Computed values

r²SCAN predicts that olivine-type Ca2SiS4 has a mean static permittivity of 7.8, a mean polar phonon of 40 meV and a mean phonon of 30 meV.
r²SCAN gives Sc4C3 (scandium carbide) (I-43d) a mean static permittivity of 48.8, a mean polar phonon of 60 meV and a mean phonon of 43 meV.
r²SCAN predicts that In6WO12 (indium tungsten oxide) (R-3) has a mean static permittivity of 30.7, a mean polar phonon of 61 meV and a mean phonon of 42 meV.
r²SCAN gives corundum-type Mg4Ta2O9 a mean static permittivity of 11.8, a mean polar phonon of 84 meV and a mean phonon of 49 meV. Experiment gives Mg4Ta2O9 (P-3c1) a static permittivity of 11.5 (ceramic, at microwave frequency).
r²SCAN gives MgGa2SiN4 (I-42m) a mean static permittivity of 9.0, a mean polar phonon of 97 meV and a mean phonon of 59 meV.
r²SCAN predicts that InAl7N8 (Cm) has a mean static permittivity of 8.6, a mean polar phonon of 105 meV and a mean phonon of 62 meV.
r²SCAN predicts that Mg2CdTe3 (magnesium cadmium telluride) (Cc) has a mean static permittivity of 8.1, a mean polar phonon of 28 meV and a mean phonon of 18 meV.
r²SCAN predicts that Mg3ZnO4 (P4/mmm) has a mean static permittivity of 11.9, a mean polar phonon of 82 meV and a mean phonon of 46 meV.